## hexagonal Ta4InC3 (P63/mmc)
r2SCAN results
imaginary part of the interband dielectric function at 0.5 eV: 38
imaginary part of the interband dielectric function at 0.75 eV: 22
imaginary part of the interband dielectric function at 1 eV: 21
imaginary part of the interband dielectric function at 1.25 eV: 18
imaginary part of the interband dielectric function at 1.5 eV: 25
imaginary part of the interband dielectric function at 2 eV: 29

## triclinic Bi2Cu5B4O14 (P-1)
r2SCAN results
C24: 7.7 GPa
C25: -7.9 GPa
C26: -34.8 GPa
C34: 0.6 GPa
C35: -8.5 GPa
C36: -0.3 GPa

## monoclinic CeCuS2 (P21/c)
r2SCAN results
net spin moment: 0.2 Bohr magnetons per atom

## Chevrel-phase MnMo6Se8 (R-3)
r2SCAN results
net spin moment: 0.0 Bohr magnetons per atom